formula  space group  system  measured  method  remark  E_surf [J m⁻²]
CoCuGe2(100) slab  Pmn21  8.7-Å-thick slab  -  vdW-DF2  doubtful: it includes the strain energy of another functional's geometry  0.91
TiCuAl3(11-20) slab  P3m1  6.2-Å-thick slab  -  GGA-PBEsol  -  1.45
Ti2CN(110) slab  P4/mmm  6.4-Å-thick slab  -  PW91  -  1.52
hexagonal NbSi2(0001) slab  -  6.6-Å-thick slab  -  PET-OMat-S (machine-learned potential)  -  1.88
orthorhombic PtSi(100) slab  -  8.4-Å-thick slab  -  revPBE  doubtful: it includes the strain energy of another functional's geometry  1.41
TiNiSi2(100) slab  Pmn21  5.7-Å-thick slab  -  r²SCAN  doubtful: it includes the strain energy of another functional's geometry  1.55
RuRhAl2(110) slab  P4/mmm  4.2-Å-thick slab  -  BLYP  doubtful: it includes the strain energy of another functional's geometry  1.57
GaAlO3  R-3  (0001) surface, 17.9 Å film  -  GGA-PBE  -  0.90
RbLaO2(11-20) slab  R-3m  5.6-Å-thick slab  -  SevenNet-0 (machine-learned potential)  -  0.83
α-quartz SiO2(0001) slab  -  12.7-Å-thick slab  SiO2 (quartz, P3121): mean surface energy 0.78 J/m² (powder)  GGA-PBEsol  -  2.38
WTiO4  Pmma  (100) surface, 7.9 Å film  -  GGA-PBEsol  -  1.06
CoNiSi(110) slab  F-43m  7.6-Å-thick slab  -  GGA-PBEsol  doubtful: it includes the strain energy of another functional's geometry  1.96
TiNbO4  I-4m2  (100) surface, 7.9 Å film  -  GGA-PBE  -  0.56
WGe2  I4/mmm  (001) surface, 16.4 Å film  -  GGA-PBE  -  1.47
VW3(010) slab  Cmmm  6.7-Å-thick slab  -  r2SCAN+SOC  doubtful: it includes the strain energy of another functional's geometry  3.52
Cr2TiS4  C2/m  (001) surface, 5.3 Å film  -  GGA-PBEsol  -  0.40